{"compound": "MnCoAs2", "space_group": "P-3m1", "method": "r2SCAN meta-GGA", "shear modulus [GPa]": 61, "E [GPa]": 154}
{"compound": "Mg8Ni5O16", "space_group": "Pmmm", "method": "HSE06 hybrid DFT", "ρ [g/cm³]": 4.38, "decomposition energy (negative if stable) [meV per atom]": 42}
{"compound": "Ni5CuGe3", "space_group": "P6_3/mcm", "system": "(10-12) surface, no spin", "method": "r2SCAN meta-GGA", "surface energy γ [J/m²]": 1.45}
{"compound": "NaLa7Bi7IO32", "space_group": "P2", "method": "r2SCAN meta-GGA", "enthalpy of formation [eV atom⁻¹]": -1.96}
{"compound": "LiCa2Ge3", "space_group": "Fmmm", "method": "DFT (PBEsol)", "bulk elastic modulus [GPa]": 47}
{"compound": "LiGaZrSn2Ta2O13", "space_group": "P2_1", "method": "HSE06 hybrid DFT", "calculated VBM–CBM gap [eV]": 5.42}
{"compound": "Zn2Fe3RhO8", "space_group": "Cm", "method": "r²SCAN+U", "atomic volume [A^3/atom]": 10.8}
{"compound": "Cs2Rb6K4Na2Si4Te3F24", "space_group": "R-3m", "method": "r2SCAN meta-GGA", "atomic volume [A^3/atom]": 22.1}
{"compound": "NaSi (sodium monosilicide)", "space_group": "P4_2/nmc", "method": "r²SCAN+rVV10", "enthalpy of formation [eV atom⁻¹]": -0.05}
{"compound": "1T-niobium(IV) telluride", "method": "r²SCAN+D4", "bulk elastic modulus [GPa]": 30}
{"compound": "β-lithium metatitanate", "method": "r2SCAN meta-GGA", "ρ [g/cm³]": 3.46, "decomposition energy (negative if stable) [meV per atom]": -56, "crystal binding energy relative to isolated atoms [eV atom⁻¹]": 5.60, "observed": "density = 3.46 g/cm³"}
{"compound": "SbSeCl", "space_group": "P321", "method": "r²SCAN+D4", "total magnetic moment per atom [Bohr magnetons per atom]": 0.00}
{"compound": "Rb3Sc3Te2Se4", "space_group": "P-3m1", "method": "HSE06 hybrid DFT", "calculated smallest direct gap [eV]": 1.64, "calculated band-gap energy (incl. SOC) [eV]": 0.67}
{"compound": "CsLa2Te2F3", "space_group": "R-3m", "method": "r2SCAN meta-GGA", "enthalpy of formation [eV atom⁻¹]": -3.04}
{"compound": "Ca7SnTe8F48", "space_group": "R3m", "system": "(10-14) surface", "method": "r2SCAN meta-GGA", "surface energy γ [J/m²]": 0.19}
{"compound": "K8H3O", "space_group": "R-3m", "method": "r²SCAN+rVV10", "sliding barrier ΔE_slide [meV/Å²]": 0.19, "interlayer slip barrier (harder-to-shear interface if there are two) [meV/Å²]": 0.19}